Calculated properties

crystal & space group & system & functional & remark & result \\
\hline
the second transition state in the aqueous cleavage of the Nb-N bond of NbO(OH)2-NHNbO(OH)2 (a cluster model of the oxidised surface of a nitride of Nb) by HF & - & 3 further explicit waters, etchant at 1 mol/L, a path on which the metal first binds the new group; at this point: H transfer & B3LYP-D4/C-PCM & - & Nb–N_LG distance (LG: leaving group) 2.316 Å; magnitude of the imaginary wavenumber 140 cm-1 \\
reaction Rh(cod)(Cp)* → Rh(Cp)* + cod* on Rh(111) precovered with 1.3 (Cp) per nm² & - & 1.57 nm² cell, cod: 1,5-cyclooctadiene & optB88-vdW//rev-vdW-DF2 & the same calculation in rev-vdW-DF2 missed its lab check on clean surfaces' barriers; DFT didn't follow the whole path & E$_{TS}$ − E$_{IS}$, with the adsorbed reactant as initial state 1.51 eV; E$_{TS}$ relative to the gas-phase reactant 0.30 eV \\
rearranged form of amorphous SiO2 with F & - & one impact of a neutral 25 eV Xe atom, incident along the normal, on a line that passes 0.56 Å from F 1.4 Å below the top and 0.92 Å from Si 2.3 Å below the top, slab at 0 K & r²SCAN molecular dynamics & one trajectory, not a mean; a learned potential made the glass & distance of closest approach between the projectile and any F atom 2.05 Å; distance of closest approach between the projectile and any O atom 2.45 Å; distance of closest approach between the projectile and any Si atom 2.12 Å \\
N on C's site near the interface of nitrided SiO2 on the polar faces of 4H-SiC & - & 1.4 Å into 4H-SiC from interface 1, Si face (0001) of 4H-SiC against nitrided SiO$_2$ & TASK & one site in one model; the same calculation in HSE06 missed its lab check & trap energy E$_T$ − E$_V$ for the +1/-1 transition, with E$_V$ of 4H-SiC 2.80 eV \\
single Si adatom on clean GaAs(110) & - & - & transition-state theory on rev-vdW-DF2 with r²SCAN+rVV10's prefactor & the same calculation in r2SCAN+rVV10 missed its lab check on barriers; the adatom is metastable, as it's lower once it enters or rearranges the surface & surface-diffusion hop rate per path, second-lowest-barrier direction, 25 °C 0.0025 s⁻¹; surface-diffusion hop rate per path, second-lowest-barrier direction, 100 °C 3.0 s⁻¹; surface-diffusion hop rate per path, second-lowest-barrier direction, 250 °C 9500 s⁻¹; surface-diffusion hop rate per path, second-lowest-barrier direction, 400 °C 830000 s⁻¹ \\
NiN adsorbed on Al-terminated Ni2Al3(10-11) & - & - & RPBE//rev-vdW-DF2 & the same calculation in rev-vdW-DF2 missed its lab check & E$_{form}$ (ref. Ni(s), NH$_3$(g), H$_2$(g)) 0.61 eV \\
clean (001) surface of anatase TiO$_2$ with 3.1 O nm⁻² exchanged for F at a ratio of 2 F per O & - & reaction O(surface) + F2(g) → 2 F(surface) + 1/2 O2(g), surface unit cell of 1.28 nm² & rev-vdW-DF2//r²SCAN+rVV10 & not checked against measurements; the starting surface has a lower form & avg. reaction energy, zero to current coverage -5.22 eV \\
corundum (Al$_2$O$_3$) & - & $\mathrm{W_{i}}$ defect, charge +2, spin 1, about S6 symmetry, nucleus: O with 4 Al at 1.86 to 1.97 Å, 4.26 Å from the atom with the most spin, mean of 6 alike & HSE06 & - & isotropic hyperfine interaction with the oxygen-17 nucleus -0.60 MHz; electron–nuclear dipolar coupling constant T for ¹⁷O (A∥ = A$_{iso}$ + 2T) -0.24 MHz; nuclear quadrupole coupling constant of ¹⁷O 2.22 MHz; quadrupolar asymmetry parameter η$_Q$ 0.78; net spin within the atom's Voronoi cell 0.002 electrons; p contribution to the site's PAW-sphere spin magnetisation 0.001 electrons \\
BH$_2$ coadsorbed with acac on Ir(211) (acac preadsorbed at 1.6 nm⁻²) & - & 1.82 nm² cell, acac: acetylacetonate & optB88-vdW//rev-vdW-DF2 & the same calculation in rev-vdW-DF2 missed its lab check on clean surfaces; the layer rearranges into a lower form than its reference; an adsorbed state may be short-lived; the search may have missed a lower arrangement of the layer & formation energy relative to BH$_3$(g) and H$_2$(g) -2.15 eV \\
N$_2$O* → N$_2$* + O* on Ru(0001) with 3.1 Me-amd per nm² & - & 1.59 nm² cell, Me-amd: N,N'-dimethylacetamidinate & harmonic transition-state theory on optB88-vdW//rev-vdW-DF2 & the same calculation in rev-vdW-DF2 missed its lab check on clean surfaces' barriers; the saddle has no imaginary mode on a rigid slab; the saddle is mainly another motion than the bond's breaking & log10 of the forward rate coefficient in s⁻¹ at 200 °C 11.5; log10 of the forward rate coefficient in s⁻¹ at 300 °C 11.7; log10 of the forward rate coefficient in s⁻¹ at 400 °C 11.9; base-10 logarithm of the per-site reverse rate constant in s⁻¹ at 300 °C and unit coverages -14.3; log10 γ (reaction probability per gas-phase collision with the surface, no blocking by the layer, 300 °C) 0.0 \\
an S vacancy with added H near the interface of amorphous HfO2 on monolayer MoS2 & - & 1.5 Å into the monolayer MoS2 from interface 1 & r²SCAN+rVV10 & one site in one model; the passivant doesn't stay bonded at the defect; its depth differs with its charge; a broken-symmetry spin state; the same calculation in HSE06 missed its lab check & thermodynamic charge transition level ε(+1/0) relative to the valence band maximum of monolayer MoS$_2$ 1.16 eV \\
Ge(100)-(2×1), with one OH and one H on each dimer, and every OH on the same side of the row & - & N atom (in C4H13N2Si; bonded to 2 C and Si; accepting an H bond from O) of the adsorbed product of the step O-H* + SiH(NMe2)3 → O-SiH(NMe2)2* + HNMe2, coverage 0.78 per nm² & HSE06 ΔSCF on r²SCAN+rVV10 geometries & its lab check passed, but had no case like this; the product may have lower forms & N 1s binding energy (referenced to the vacuum level of the adsorbate-free surface, calibrated to one measured line) 403.51 eV \\
interstitial O near the interface of amorphous Al2O3 on amorphous SiO2 & - & 4.7 Å into the amorphous Al2O3 from interface 1, bonded to 2 Al + 1 O at charge +1, bonded to 3 Al at charge -2 & r²SCAN & one site in one model; a metastable level in HSE06; the glass itself may hold the carrier; includes a wider rearrangement of the stack; the defect moves or rebonds away from this site; not converged with the cell's size; its depth differs with its charge; the same calculation in HSE06 missed its lab check & E$_t$ − E$_v$ (-1/-2), a-Al$_2$O$_3$ 0.71 eV \\
Ag & Fm$\bar{3}$m, #225 & osmium diffusion by exchange with a vacancy, Ag-site substitutional–vacancy pair, vacancy also on the Ag site & r²SCAN & - & net Bader charge of the Os atom in the transition state -0.06 e; Os magnetic moment at the saddle point 1.95 μ_B; defect relaxation volume in the saddle-point configuration -4.9 Å3; d$_{min}$(Os-Ag) at the TS 2.68 Å \\
hydroxylated β-Ga$_2$O$_3$(010) with 5.8 terminal and 5.8 bridging OH/nm² & - & reaction O-H* + O-Sn(NMe2)3* → (O)2Sn(NMe2)2* + HNMe2 (later ligand exchange; following O-H* + Sn(NMe2)4 → O-Sn(NMe2)3* + HNMe2; the grafted Sn is bonded to one O and one OH of the surface), surface cell area 1.37 nm² & HSE06-D3(BJ)//r²SCAN+rVV10 & r2SCAN+rVV10 missed its lab check on barriers; a higher saddle may lie on the way; the path ends above the lowest product, and the step's own rise may be far lower & energetic span δE, max(E$_j$ − E$_i$) with state j after state i, desorption included 1.52 eV \\
alpha-GeSe & - & $\mathrm{Te_{Se}}$ defect, using elemental reference phases for the atomic chemical potentials & rev-vdW-DF2 with HSE06 band edges & not checked against measurements & defect formation energy with E$_F$ halfway between the VBM and CBM 0.50 eV; favored charge state for the Fermi level at the gap center 0.00 e \\
gaseous NiF3 & - & name: nickel trifluoride & binary-encounter-Bethe (BEB) theory on Hartree-Fock orbitals with an ωB97M-V threshold & not checked against measurements; its ionization threshold is unsure & total electron-impact ionization cross section Q$_{ion}$(15 eV) 0.0405 Å²; total electron-impact ionization cross section Q$_{ion}$(20 eV) 0.487 Å² \\
O dangling bond (backed by one Si) with added H near the interface of amorphous SiO2 on monolayer MoS2 & - & z = 2.4 Å into amorphous SiO$_2$, with z = 0 at interface 2 & HISS & one site in one model; a lower structure may be missing; the same calculation in HSE06 missed its lab check & energy gain on capture of a free H atom (positive if bound) without change of the charge state 0 5.46 eV; binding energy relative to a free H atom, positive if bound, Fermi level at the valence-band top of 1L MoS$_2$ 5.46 eV; energy released on binding a free H atom, Fermi level at the middle of the monolayer MoS$_2$ band gap 5.16 eV; binding energy (positive if bound) relative to a free H atom, Fermi level at the CBM of monolayer MoS$_2$ 4.09 eV \\
a-In-Ga-O (cation ratio In:Ga = 3:1) & - & O atom (bonded to 3 In; to 3 In and 1 Ga without the defect; 2.95 Å from the defect) at an O vacancy holding one H (charge +1; as H on metal; the missing O was bonded to 4 In; nearest metals In at 2.2 Å, In at 2.4 Å, In at 2.6 Å, In at 2.7 Å and Ga at 2.9 Å) & r²SCAN & such values missed their lab check; a learned potential made the glass & ¹⁷O quadrupole coupling C_Q (eQV_zz/h) -3.17 MHz; η$_Q$ 0.88 \\
clean Mo(110) & - & gain peak (mostly the symmetric stretch of H bonded to Mo and Si) in the infrared difference spectrum (after less before, reacting groups only, field normal to the surface, 20 cm-1 line width) of the step SiH4 → SiH3* + H*, 1.1 nm² supercell & r²SCAN+rVV10 & such values missed their lab check in r2SCAN+rVV10; the product may have lower forms & ν̃_harm 1509 cm-1 \\
oxygen vacancy near the SiO$_2$/Si(111) interface & - & a-SiO$_2$, 2.4 Å from interface 1, 2-Si-bonded site, E$_F$ at Si VBM, chemical potential from the O$_2$ molecule & HISS & one site in one model; not checked against measurements & defect formation energy in charge state 0 5.75 eV \\
elementary step SiHCl$_3$* → SiHCl$_2$* + Cl* on the Si-terminated (110) surface of Mo$_3$Si at a preadsorbed Si coverage of 8.9 nm⁻² & - & 1.35 nm² surface supercell & harmonic transition-state theory on rev-vdW-DF2 & this method missed its lab check on clean surfaces' barriers & log10 of the forward rate coefficient in s⁻¹ at 200 °C 4.8; log10 of the forward rate coefficient in s⁻¹ at 300 °C 6.1; log10 of the forward rate coefficient in s⁻¹ at 400 °C 6.9; base-10 logarithm of the per-site reverse rate constant in s⁻¹ at 300 °C and unit coverages -1.0; log10 γ at 300 °C, γ = reaction probability per gas-surface collision -6.1 \\
Al,H-codoped t-ZrO$_2$ (P42/nmc) with 6.25% Al on the cation sublattice and 3.12% H on the anion sublattice & - & fully relaxed Zr$_{30}$Al$_2$O$_{62}$H$_2$ supercell, one special quasi-random structure & r²SCAN+rVV10 & not checked against measurements & Hill-averaged bulk modulus 170 GPa; G$_{VRH}$ 64 GPa \\
Si & - & ($\mathrm{Pt_{Si}}$–$\mathrm{In_{Si}}$) defect complex, lowest-energy configuration for each charge state & HSE06 & - & hydrostatic strain-induced shift in formation energy for charge state q = 0 at ΔV/V = -1.5% 95 meV; hydrostatic strain-induced shift in formation energy for charge state q = 0 at ΔV/V = +1.5% -94 meV; E$_f$(ε) − E$_f$(0) for charge state q = 0, biaxial strain ε = -2% in the (001) plane, most favorable orientation 46 meV; E$_f$(ε) − E$_f$(0) for charge state q = 0, biaxial strain ε = +2% in the (001) plane, most favorable orientation -254 meV; change in defect formation energy at -1% strain under uniaxial stress along [110] for charge state 0, most favorable orientation -3 meV; change in defect formation energy at +1% strain under uniaxial stress along [110] for charge state 0, most favorable orientation -112 meV \\
O vacancy near the amorphous La$_2$O$_3$/amorphous SiO$_2$ interface & - & site in the amorphous La$_2$O$_3$ film, 4.9 Å off interface 1, CN = 4 (La) & HISS & one site in one model; shallow levels aren't counted; includes a wider rearrangement of the stack; the carrier is trapped on other atoms nearby; a lower structure may be missing & q(E$_F$ = E$_{VBM}$), a-La$_2$O$_3$ 2 e; stable charge state with the Fermi level at the conduction band minimum of a-La$_2$O$_3$ -2 e \\
bare m-ZrO$_2$(001) surface & - & ordered monolayer of the phosphonic acid C4H11O3P (R-PO(OH)2 → RPO3H* + H*, R = butyl, H* on a surface anion) & r²SCAN+rVV10 on rev-vdW-DF2 geometries & this kind of calculation missed its lab check; at one density or more, protons moved, so the layer isn't quite the equation's product; at one density or more, includes a rearrangement of the surface & energetically most favourable coverage on a per-molecule basis, of 2.48 and 3.73 2.48 molecules/nm² \\
isolated slab with 6 metal-atom layers built from bulk ferroelectric Pca21 HfO$_2$ in the (100) orientation & - & polar axis ∥ c, uncapped, 1×2 cell, Hf-site Nd doping in the first subsurface cation plane, 2 Nd and 1 O vacancy per 51 Å² & r²SCAN+rVV10 & not checked against measurements; the doped film is only metastable; the k-mesh can miss a band edge; 4f levels left out & ionisation energy I for the face near the dopant sites 6.72 eV; IP (far surface) 7.67 eV; electron affinity of the surface near the dopants 3.18 eV; electron affinity of the far surface 4.13 eV; theoretical VBM–CBM gap (counting any surface states) 3.54 eV \\
reaction [Sb(OH)$_6$]⁻ + H$_4$SiO$_4$ ⇌ [Sb(H$_3$SiO$_4$)(OH)$_5$]⁻ + H$_2$O in aqueous solution & - & ligand, in any protonation state: silicate & DLPNO-CCSD(T)/CBS//B3LYP-D4 plus ωB97M-V/SMD solvation with no outer waters & not checked against measurements, and ωB97M-V/SMD's mean absolute error on binding constants is 9.3 log units & log K at 25 °C 2.6 \\
m-HfO$_2$ & - & ($\mathrm{F_{i}}$–$\mathrm{Nb_{Hf}}$) defect complex, charge -1, spin 1/2, about C1 symmetry, nucleus: O with 1 Nb at 2.04 Å, 2 Hf at 2.09 to 2.15 Å and 1 F at 2.26 Å, 2.04 Å from the atom with the most spin & HSE06 & - & smallest-magnitude principal value of the ¹⁷O hyperfine tensor 4.83 MHz; oxygen-17 hyperfine interaction tensor eigenvalue with the middle absolute value 5.85 MHz; oxygen-17 hyperfine interaction tensor eigenvalue farthest from zero -7.52 MHz; core-polarisation term of the isotropic ¹⁷O HFCC 1.71 MHz \\
AlN(0001) with 3/4 ML of F (1 ML = one per top-layer Al atom) & - & O atom (bonded to C, and to Al of the surface) of intact adsorbed acetic acid, adsorption density 1.00 nm⁻² & r²SCAN on r²SCAN+rVV10 geometries & the slab has an unscreened polarization field; a bond of the surface opens & Bader atomic charge q(O) in the electronic ground state -1.31 e; Bader charge on O in the core-hole state, including the charge of the hole -0.76 e; adsorbate Bader electron gain in the core-hole state (overstates charge transfer) 0.19 \\
gas-phase proton-transfer reaction MoO$_2$I$_2$ + H$_2$O$_2$ → MoO$_2$(OOH)I + HI & - & - & ωB97M-V//ωB97X-D3(BJ) & - & Eckart tunneling coefficient of the highest-lying transition state at 100 °C 1.6; Eckart tunneling coefficient of the highest-lying transition state at 200 °C 1.3; Eckart tunneling coefficient of the highest-lying transition state at 300 °C 1.2; Eckart tunneling coefficient of the highest-lying transition state at 400 °C 1.2 \\
amorphous 1:4:1 indium-gallium-zinc oxide & - & Ga atom (bonded to 4 O; 2.40 Å from the defect) at an O vacancy holding two H (charge 0; as two H on metals; the missing O was bonded to 1 In, 1 Ga and 1 Zn; nearest metals Ga at 1.7 Å, Zn at 2.1 Å, In at 2.3 Å, Ga at 3.3 Å and Ga at 3.7 Å) & LAK on r²SCAN geometries & such values missed their lab check; a learned potential made the glass & ⁷¹Ga C_Q 11.6 MHz \\